First-principles data

- H/GaN(0001), reaction Al(CH3)3(g) + H* → Al(CH3)2* + CH4(g) (exchange with a surface group; the molecule's C atom bonds to the surface group's H atom, and the rest of the molecule stays on the surface) at a surface Ga atom, fractional H surface coverage 0.75, slab supercell with 1.05 nm² surface area per side: rev-vdW-DF2//r2SCAN+rVV10 (remark: not checked against measurements; other bonds change too) net reaction energy including product desorption, from separated reactants to separated products -1.50 eV, product-complex energy relative to the separated reactants (products adsorbed, not yet desorbed) -1.60 eV, ΔE_des of the gaseous product 0.10 eV
- SiO₂/Si₀.₇₅Ge₀.₂₅(110) strained to Si, Si dangling bond (backed by three Si, a centre of the Pb family) near the interface, 0.7 Å into the Si0.75Ge0.25 from interface 2, total charge +1, reaction: Si-H + H on an anion → bare Si + H2: r2SCAN (remark: one path at one site in one model; the H2 is bound to the site; the same calculation in HSE06 missed its lab check) initial-state energy relative to an isolated neutral dangling bond, gas-phase H₂ and a hole at the valence-band maximum of Si₀.₇₅Ge₀.₂₅ -0.02 eV, transition-state energy relative to an isolated neutral dangling bond, gas-phase H₂ and a hole at the valence-band maximum of Si₀.₇₅Ge₀.₂₅ 0.44 eV, final-state energy relative to the isolated neutral dangling bond, gas-phase H₂ and a hole at the Si₀.₇₅Ge₀.₂₅ VBM 0.31 eV
- bilayer of a-Hf₀.₅Zr₀.₅O₂ on top of a-SiO₂, Zr atom (bonded to 6 O at 1.99 to 2.58 Å; 5.7 Å into the amorphous Hf0.5Zr0.5O2 from the interface) in a stack: HSE06 (remark: one small model of the interface) net charge on Zr from ground-state IAO population analysis 1.60 e
- the gas-phase dissociative ionization e⁻ + RuH(CO) → Ru(CO) + H⁺ + 2 e⁻: PBE0-D3(BJ)//ωB97X-D3(BJ) (remark: not checked against measurements) thermodynamic threshold (T = 0 K) 16.35 eV
- reaction SiH3Cl* → SiH3* + Cl* on Si-terminated C54-TiSi2(111) precovered with 10.3 Cl per nm², slab cell with a surface area of 1.36 nm²: RPBE//rev-vdW-DF2 (remark: the surface itself rearranges; the layer rearranges into a lower form than its reference; the layer has a lower arrangement that the search missed; the barrier may be too high, as the path starts above the reactants' lowest state; counts from the reactant's rearranged layer; the top may be too high, as its layer is in a higher form than the reactant's; may include a further rebuilding of the surface) transition-state energy relative to the separately adsorbed products 1.59 eV
- a 4-layer stack of WS2 in AbA BcB CaC AcA stacking, sites lettered from the bottom, anions in capitals: rev-vdW-DF2 with spin-orbit coupling (remark: not checked against measurements) difference in mean electrostatic potential at the atomic sites (layer 2 minus layer 1, counted from the bottom) -51.7 mV, difference in mean electrostatic potential at the atomic sites (layer 3 minus layer 2, counted from the bottom) -60.9 mV, difference in mean electrostatic potential at the atomic sites (layer 4 minus layer 3, counted from the bottom) -9.1 mV
- polar orthorhombic (Pca21) Hf0.5Zr0.5O2 with W on 12.5% of the cation sites and compensating vacancies on 6.25% of the cation sites, stress-free, one quasi-random Zr14Hf12W4O64 cell, single domain, axis 1 the long one and 3 along the polarization as counted from fluorite: LDA (remark: not checked against measurements; uncertain, as one strain is very soft) piezoelectric tensor component d31 -85.5 pm/V, piezoelectric tensor component d32 36.9 pm/V, piezoelectric tensor component d15 -76.6 pm/V, piezoelectric tensor component d24 -7.7 pm/V
- amorphous 3:2:1 indium-gallium-zinc oxide, O atom (neighbours Ga at 1.92 Å (which has 3 O), In at 2.13 Å (6 O), In at 2.16 Å (5 O); 3.0 Å from the defect) at an O vacancy (charge 0; the missing O was bonded to 3 In and 1 Ga; nearest metals Ga at 1.4 Å, In at 1.8 Å, In at 2.3 Å, In at 2.9 Å and Ga at 3.7 Å): HSE06 on r2SCAN geometries (remark: such values missed their lab check; a learned potential made the glass; the structure isn't a minimum in HSE06) ¹⁷O quadrupolar coupling constant C_Q 2.88 MHz, quadrupole asymmetry parameter η 0.65